DFT results

Formula	Space group	System	Method	Remark	Result
zinc-blende AlP	F-43m	Y on Al's site, neutral, 1e20 defects/cm³	HSE06 (partly with r2SCAN force constants) + T-matrix and Boltzmann transport	the same calculation in r2SCAN missed its lab check; from a small supercell, whose images affect the defect strongly	mean phonon-defect scattering rate from the force-constant change alone (1 THz) 0.39 ns⁻¹; mean phonon-defect scattering rate from the force-constant change alone (1.5 THz) 2.7 ns⁻¹; mean phonon-defect scattering rate from the force-constant change alone (2 THz) 16 ns⁻¹; mean phonon-defect scattering rate from the force-constant change alone (3 THz) 210 ns⁻¹; mean phonon-defect scattering rate from the force-constant change alone (4 THz) 100 ns⁻¹; mean phonon-defect scattering rate from the force-constant change alone (6 THz) 49 ns⁻¹
3C-SiC	-	Hf_Si, neutral charge state, defect density 1×10²⁰ cm⁻³	r2SCAN + T-matrix and Boltzmann transport	this method missed its lab check	mean phonon-defect scattering rate from the force-constant change alone (2 THz) 0.20 ns⁻¹; mean phonon-defect scattering rate from the force-constant change alone (3 THz) 1.1 ns⁻¹; mean phonon-defect scattering rate from the force-constant change alone (4 THz) 4.2 ns⁻¹; mean phonon-defect scattering rate from the force-constant change alone (6 THz) 47 ns⁻¹; mean phonon-defect scattering rate from the force-constant change alone (8 THz) 130 ns⁻¹; mean phonon-defect scattering rate from the force-constant change alone (12 THz) 29 ns⁻¹
zinc blende AlAs	-	Zr_Al, charge state +1, free-carrier scattering neglected, defect concentration 1 × 10²⁰ cm⁻³	PBEsol (partly with r2SCAN force constants) + T-matrix and Boltzmann transport	the same calculation in r2SCAN missed its lab check on dopants that give free carriers; the defect's scattering is probably a little low	mean phonon-defect scattering rate from the force-constant change alone (0.5 THz) 0.077 ns⁻¹; mean phonon-defect scattering rate from the force-constant change alone (1 THz) 1.6 ns⁻¹; mean phonon-defect scattering rate from the force-constant change alone (1.5 THz) 13 ns⁻¹; mean phonon-defect scattering rate from the force-constant change alone (2 THz) 97 ns⁻¹; mean phonon-defect scattering rate from the force-constant change alone (3 THz) 59 ns⁻¹; mean phonon-defect scattering rate from the force-constant change alone (4 THz) 45 ns⁻¹
bixbyite In2O3	-	B_i, charge state +3, free-carrier scattering neglected, defect concentration 1 × 10²⁰ cm⁻³	PBEsol (partly with r2SCAN force constants) + T-matrix and Boltzmann transport	the same calculation in r2SCAN missed its lab check on dopants that give free carriers; the defect's scattering is probably a little low	mean phonon-defect scattering rate from the force-constant change alone (0.5 THz) 0.23 ns⁻¹; mean phonon-defect scattering rate from the force-constant change alone (1 THz) 4.0 ns⁻¹; mean phonon-defect scattering rate from the force-constant change alone (1.5 THz) 24 ns⁻¹; mean phonon-defect scattering rate from the force-constant change alone (2 THz) 80 ns⁻¹; mean phonon-defect scattering rate from the force-constant change alone (3 THz) 140 ns⁻¹; mean phonon-defect scattering rate from the force-constant change alone (4 THz) 130 ns⁻¹
alpha-Ga2O3	R-3c	F on O's site, charge +1, no free-carrier scattering, 1e20 defects/cm³	HSE06 (partly with r2SCAN force constants) + T-matrix and Boltzmann transport	the same calculation in r2SCAN missed its lab check on dopants that give free carriers; the defect's scattering is probably a little low	mean phonon-defect scattering rate from the force-constant change alone (1.5 THz) 0.37 ns⁻¹; mean phonon-defect scattering rate from the force-constant change alone (2 THz) 1.3 ns⁻¹; mean phonon-defect scattering rate from the force-constant change alone (3 THz) 7.2 ns⁻¹; mean phonon-defect scattering rate from the force-constant change alone (4 THz) 23 ns⁻¹; mean phonon-defect scattering rate from the force-constant change alone (6 THz) 24 ns⁻¹; mean phonon-defect scattering rate from the force-constant change alone (8 THz) 53 ns⁻¹
wurtzite GaN	-	O_i, q = +1, 1 unpaired spin, defect density 1e20 cm⁻³, without phonon-carrier scattering	PBEsol (partly with r2SCAN force constants) + T-matrix and Boltzmann transport	the same calculation in r2SCAN missed its lab check on dopants that give free carriers; the defect's scattering is probably a little low; leaves out scattering by the defect's spin or reorientation; from a small supercell, whose images affect the defect strongly	mean phonon-defect scattering rate from the force-constant change alone (1 THz) 0.067 ns⁻¹; mean phonon-defect scattering rate from the force-constant change alone (1.5 THz) 0.40 ns⁻¹; mean phonon-defect scattering rate from the force-constant change alone (2 THz) 1.7 ns⁻¹; mean phonon-defect scattering rate from the force-constant change alone (3 THz) 23 ns⁻¹; mean phonon-defect scattering rate from the force-constant change alone (4 THz) 70 ns⁻¹; mean phonon-defect scattering rate from the force-constant change alone (6 THz) 40 ns⁻¹
rutile GeO2	P4_2/mnm	Y_Ge, charge state -1, free-carrier scattering neglected, defect concentration 1 × 10²⁰ cm⁻³	r2SCAN + T-matrix and Boltzmann transport	this method missed its lab check on dopants that give free carriers; the defect's scattering is probably a little low; rough, as an atom is too loosely held to be harmonic	mean phonon-defect scattering rate from the force-constant change alone (1.5 THz) 3.0 ns⁻¹; mean phonon-defect scattering rate from the force-constant change alone (2 THz) 3.3 ns⁻¹; mean phonon-defect scattering rate from the force-constant change alone (3 THz) 11 ns⁻¹; mean phonon-defect scattering rate from the force-constant change alone (4 THz) 79 ns⁻¹; mean phonon-defect scattering rate from the force-constant change alone (6 THz) 100 ns⁻¹; mean phonon-defect scattering rate from the force-constant change alone (8 THz) 140 ns⁻¹
α-Al2O3	R-3c	Ca on Al's site, charge -1, no free-carrier scattering, 1e20 defects/cm³	r2SCAN + T-matrix and Boltzmann transport	this method missed its lab check on dopants that give free carriers; the defect's scattering is probably a little low	mean phonon-defect scattering rate from the force-constant change alone (2 THz) 0.49 ns⁻¹; mean phonon-defect scattering rate from the force-constant change alone (3 THz) 2.8 ns⁻¹; mean phonon-defect scattering rate from the force-constant change alone (4 THz) 12 ns⁻¹; mean phonon-defect scattering rate from the force-constant change alone (6 THz) 130 ns⁻¹; mean phonon-defect scattering rate from the force-constant change alone (8 THz) 120 ns⁻¹; mean phonon-defect scattering rate from the force-constant change alone (12 THz) 150 ns⁻¹
zinc blende GaP	F-43m	Y_Ga, neutral charge state, defect density 1×10²⁰ cm⁻³	HSE06 (partly with r2SCAN force constants) + T-matrix and Boltzmann transport	the same calculation in r2SCAN missed its lab check; from a small supercell, whose images affect the defect strongly	mean phonon-defect scattering rate from the force-constant change alone (0.5 THz) 0.053 ns⁻¹; mean phonon-defect scattering rate from the force-constant change alone (1 THz) 1.1 ns⁻¹; mean phonon-defect scattering rate from the force-constant change alone (1.5 THz) 11 ns⁻¹; mean phonon-defect scattering rate from the force-constant change alone (2 THz) 200 ns⁻¹; mean phonon-defect scattering rate from the force-constant change alone (3 THz) 80 ns⁻¹
diamond-cubic Ge	Fd-3m	O on Ge's site, charge -1, 1 unpaired electron, O relaxed off the site, like an interstitial beside a vacancy, no free-carrier scattering, 1e20 defects/cm³	PBEsol (partly with r2SCAN force constants) + T-matrix and Boltzmann transport	the same calculation in r2SCAN missed its lab check on dopants that give free carriers; leaves out scattering by the defect's spin or reorientation; from a small supercell, whose images affect the defect strongly; the host's gap nearly or wholly closes in this functional; rough, as an atom is too loosely held to be harmonic; the force constants are rough; sensitive to a small gap between the defect's levels	mean phonon-defect scattering rate from the force-constant change alone (0.5 THz) 0.84 ns⁻¹; mean phonon-defect scattering rate from the force-constant change alone (1 THz) 31 ns⁻¹; mean phonon-defect scattering rate from the force-constant change alone (1.5 THz) 150 ns⁻¹; mean phonon-defect scattering rate from the force-constant change alone (2 THz) 100 ns⁻¹; mean phonon-defect scattering rate from the force-constant change alone (3 THz) 92 ns⁻¹; mean phonon-defect scattering rate from the force-constant change alone (4 THz) 60 ns⁻¹
cubic BAs	-	Co_B, defect density 1e20 cm-3, -1 charge state, 3 unpaired spins, electron-phonon scattering not included	r2SCAN + T-matrix and Boltzmann transport	this method missed its lab check on dopants that give free carriers; leaves out scattering by the defect's spin or reorientation	mean phonon-defect scattering rate from the force-constant change alone (1.5 THz) 0.20 ns⁻¹; mean phonon-defect scattering rate from the force-constant change alone (2 THz) 0.66 ns⁻¹; mean phonon-defect scattering rate from the force-constant change alone (3 THz) 4.5 ns⁻¹; mean phonon-defect scattering rate from the force-constant change alone (4 THz) 43 ns⁻¹; mean phonon-defect scattering rate from the force-constant change alone (6 THz) 57 ns⁻¹; mean phonon-defect scattering rate from the force-constant change alone (8 THz) 30 ns⁻¹
rock salt MgO	-	Rh_Mg, charge state +1, free-carrier scattering neglected, defect concentration 1 × 10²⁰ cm⁻³	PBEsol (partly with r2SCAN force constants) + T-matrix and Boltzmann transport	the same calculation in r2SCAN missed its lab check on dopants that give free carriers; the defect's scattering is probably a little low	mean phonon-defect scattering rate from the force-constant change alone (2 THz) 0.079 ns⁻¹; mean phonon-defect scattering rate from the force-constant change alone (3 THz) 0.33 ns⁻¹; mean phonon-defect scattering rate from the force-constant change alone (4 THz) 0.96 ns⁻¹; mean phonon-defect scattering rate from the force-constant change alone (6 THz) 4.9 ns⁻¹; mean phonon-defect scattering rate from the force-constant change alone (8 THz) 22 ns⁻¹; mean phonon-defect scattering rate from the force-constant change alone (12 THz) 98 ns⁻¹